Formula & Space group & Case & Method & Remark & Result \\
\hline
K$_{4}$I$_{2}$BrCl & I4/mmm & - & WC & - & electron effective mass 0.32 m0 \\
Si$_{2}$CGe & R3m & (11-20) surface plane, 10.0 Å slab & revPBE+D3(BJ) & - & work function 4.3 eV \\
YInN$_{2}$ & P4/mmm & (110) surface plane, 7.2 Å slab & DFT (PBEsol) & - & surface energy σ 1.0 J m⁻² \\
MoSSe & Pm & sheet, 2L & PET-MAD-S 1.6+D3(BJ) (machine-learned potential) & - & cleavage energy 0.5 J m⁻² \\
Ga$_{3}$AlAs$_{3}$N & Pm & - & DFT (PBE) & doubtful: it includes the strain energy of another functional's geometry & formation energy per atom -0.3 eV per atom \\
2H-CdI2 & P-3m1 & sheet, 1 layer & DFT (PBE) & - & direction-averaged hole mass m$_{h}$ (harmonic mean) 0.743 m0 \\
NaCdP & P63mc & neutral P interstitial, 24-atom cell & DFT (r2SCAN) & - & total spin magnetic moment of the cell 1 μ_B; largest single-site spin moment (m$_{max}$) 0.173 μ_B \\
NbAl12 & Im-3 & neutral Al vacancy, 26-atom cell, Al-rich & PET-OMat-S (machine-learned potential) & - & defect formation enthalpy ΔH$_{f}$ 1.5 eV \\